Computed values

Within r2SCAN+U, triclinic FeCrVO7 (P1) is found to have a calculated least direct gap of 2.19 eV.

Rh2TaSbO8 (Imm2) was studied in hybrid DFT (HSE06), where its calculated least direct gap equals 2.16 eV.

CsMgSF (Cmcm) was studied in hybrid DFT (HSE06), where its calculated least direct gap equals 3.78 eV, its density equals 3.28 g/cm³ and its energy above competing phases equals 71 meV/atom.

trigonal Mg2TiO3(TeO3) (P-3) was studied in r2SCAN+rVV10, where its calculated least direct gap equals 3.95 eV.

monoclinic aluminum orthoborate (C2/c) was studied in DFT (r2SCAN), where its calculated least direct gap equals 7.36 eV.

Within r2SCAN+rVV10, orthorhombic CsLiAu2Te2 (Cccm) is found to have a calculated least direct gap of 1.75 eV.

Within hybrid DFT (HSE06), Ga4P5H3 (P1) is found to have a calculated least direct gap of 2.81 eV.

tetragonal cesium tetrachloroaluminate (I4/mcm) was studied in hybrid DFT (HSE06), where its calculated least direct gap equals 6.62 eV.